Calculated properties

According to DFT-r2SCAN, Ba4Cu3ScO9 in Pm-3n has a reflectivity at 450 nm of 11 %, a reflectivity at 550 nm of 8 %, a reflectivity at 633 nm of 8 % and a reflectivity at 650 nm of 8 %.

At the DFT-r2SCAN level, Hf3Zr2Bi2 in C2/m shows a reflectivity at 450 nm of 49 %, a reflectivity at 550 nm of 49 %, a reflectivity at 633 nm of 49 % and a reflectivity at 650 nm of 50 %.

According to r2SCAN+rVV10, Cs2TlTeSe in P2_1/m has a reflectivity at 450 nm of 21 %, a reflectivity at 550 nm of 19 %, a reflectivity at 633 nm of 16 % and a reflectivity at 650 nm of 16 %.

At the DFT-r2SCAN level, Ni5CuGe3 in P6_3/mcm shows a reflectivity at 450 nm of 39 %, a reflectivity at 550 nm of 44 %, a reflectivity at 633 nm of 47 % and a reflectivity at 650 nm of 48 %.

At the DFT-r2SCAN level, Mg2ZnGa8 in P4/mmm shows a reflectivity at 450 nm of 86 %, a reflectivity at 550 nm of 85 %, a reflectivity at 633 nm of 85 % and a reflectivity at 650 nm of 85 %.

According to DFT-r2SCAN, SrNi4Si4 in P42/nmc has a reflectivity at 450 nm of 51 %, a reflectivity at 550 nm of 52 %, a reflectivity at 633 nm of 54 % and a reflectivity at 650 nm of 53 %.

According to DFT-r2SCAN, Sr4InGe3 in Pmm2 has a reflectivity at 450 nm of 46 %, a reflectivity at 550 nm of 43 %, a reflectivity at 633 nm of 38 % and a reflectivity at 650 nm of 37 %.

At the DFT-r2SCAN level, Ti2CoP in P2_1/m shows a reflectivity at 450 nm of 51 %, a reflectivity at 550 nm of 51 %, a reflectivity at 633 nm of 52 % and a reflectivity at 650 nm of 52 %.